PaHIBr (space group R3m, #160) by r2SCAN+rVV10 → average Bader volume of Pa 21.0 Å3, average Bader volume of H 7.0 Å3, average Bader volume of I 39.4 Å3, average Bader volume of Br 33.7 Å3
DyRuAsO (space group P4/nmm) by DFT (r2SCAN) → zz component of the Ru electric-field-gradient tensor in its principal axis system 4.90 ×10²¹ V/m², electric field gradient asymmetry η at the ruthenium nucleus 0.00, magnitude of the Ru quadrupole coupling constant 54.4 MHz, highest ν_NQR(Ru) 16.3 MHz, zz component of the As electric-field-gradient tensor in its principal axis system -6.52 ×10²¹ V/m², electric field gradient asymmetry η at the arsenic nucleus 0.00
Mg3Au2Ga (space group Immm) by DFT (r2SCAN) → optical absorption per unit volume of a small spherical particle in water between 400 and 700 nm 13 μm²/μm³, optical absorption per unit volume of a small spherical particle in water between 700 and 1350 nm 2.3 μm²/μm³
Pr5C2Cl9 (space group P-1, #2) by DFT (r2SCAN) → valence-band separation Ev1 − Ev2 0.00 eV
CoNiAs4 (space group P2/m, #10) by DFT (r2SCAN) → Co 3d electron count per atom (filled states) 7.9, barycentre of the filled part of the Co 3d band referenced to the Fermi energy -2.00 eV, Ni 3d electron count per atom (filled states) 8.7, barycentre of the filled part of the Ni 3d band referenced to the Fermi energy -2.81 eV, As 4s electron count per atom (filled states) 1.7, barycentre of the filled part of the As 4s band referenced to the Fermi energy -11.16 eV
BaMgZn2In2 (space group P-3m1, #164) by DFT (r2SCAN) → electric field gradient asymmetry η at the zinc nucleus 0.00, magnitude of the Zn quadrupole coupling constant 12.1 MHz, highest ν_NQR(Zn) 3.62 MHz, zz component of the In electric-field-gradient tensor in its principal axis system 10.7 ×10²¹ V/m², electric field gradient asymmetry η at the indium nucleus 0.00, magnitude of the In quadrupole coupling constant 201 MHz
C16H17N5O2 (space group Cc, #9) by r2SCAN+rVV10 → formation enthalpy -0.12 eV/atom
BaSr(CN2)Br2 (space group Cm, #8) by DFT (r2SCAN) → average Bader volume of Ba 26.6 Å3, average Bader volume of Sr 19.4 Å3, average Bader volume of C 7.1 Å3, average Bader volume of N 19.5 Å3, average Bader volume of Br 39.8 Å3
La4Rh3Pt (space group Pmm2, #25) by DFT (r2SCAN) → plasma frequency 3.58 eV, root-mean-square Fermi velocity 5.33 ×10⁵ m/s, electrical resistivity times electron MFP 21.5 ×10⁻¹⁶ Ω m², minimum plasma energy ħω_p 3.40 eV, maximum Drude plasma frequency 3.85 eV, ρ0λ along the best axis 19.0 ×10⁻¹⁶ Ω m²
Hf4MnIn3 (space group P4/mmm, #123) by DFT (r2SCAN) → Hf 5d PDOS at EF (states/eV/Hf atom) 0.74, Mn 3d PDOS at EF (states/eV/Mn atom) 0.30, In 5s PDOS at EF (states/eV/In atom) 0.016, In 5p PDOS at EF (states/eV/In atom) 0.20
Ba6AuSe2I3 (space group C2/m, #12) by r2SCAN+rVV10 → I 5p electron count per atom (filled states) 5.7, barycentre of the filled part of the I 5p band referenced to the Fermi energy -5.45 eV
KLiThBr6 (space group P-31c, #163) by r2SCAN+rVV10 → K 3p electron count per atom (filled states) 6.0, centre of gravity of the occupied K 3p states with respect to the top of the valence band -11.45 eV, Th 6d electron count per atom (filled states) 2.1, Th 5f electron count per atom (filled states) 0.6, centre of gravity of the occupied Th 5f states with respect to the top of the valence band -0.57 eV, Br 4p electron count per atom (filled states) 5.5
LaNiZnN (space group P4/nmm, #129) by DFT (r2SCAN) → bulk elastic modulus 118 GPa
Rb2AgHgBr5 (space group Cmc21) by r2SCAN+rVV10 → V/N 31.8 Å³/atom
Nb3V8Sn (space group P3m1, #156) by DFT (r2SCAN) → real permittivity ε′ at 633 nm -0.56, absorptive part ε2 of the complex permittivity for 633 nm light 30
Y4Rh9Ga5 (space group R-3m, #166) by DFT (r2SCAN) → real permittivity ε′ at 633 nm -7.4, absorptive part ε2 of the complex permittivity for 633 nm light 23